Simulation summary

crystal & case & method & remark & relative energy of the transition structure (zero: neutral passivated defect alone + gaseous H$_2$) [eV] \\
\hline
dangling bond on an O atom bonded to two Al, near the interface between amorphous Al$_2$O$_3$ and 1L MoS$_2$ & 1.6 Å into the amorphous Al2O3 from interface 1, total charge 0, reaction: O-H + H′2 → O-H′ + HH′ & r2SCAN+rVV10 & one path at one site in one model; an end point may not be fully relaxed; more than one step, with one saddle converged; not checked against measurements & 1.39 \\
threefold-coordinated Ga atom with one dangling bond and three N neighbours, near the interface between SiO$_2$ and the polar faces of GaN & 0.7 Å into the GaN from interface 1, the Ga face, (0001), of GaN against SiO2, total charge 0, reaction: among the atoms of Ga-H + H′2, a step that breaks Ga-O, Ga-H and H-H and forms Ga-H and H-H & RPBE & one path at one site in one model; a more direct path may be much lower; not checked against measurements & 1.18 \\
unsaturated bond on a Ge atom bonded to three other Ge atoms, close to the interface of GeO$_2$ on Ge(001) & 1.5 Å into the Ge from interface 2, total charge 0, reaction: Ge-H + H′2 → Ge-H′ + HH′ & HSE06 & one path at one site in one model; more than one step, with one saddle converged; not checked against measurements & 2.23 \\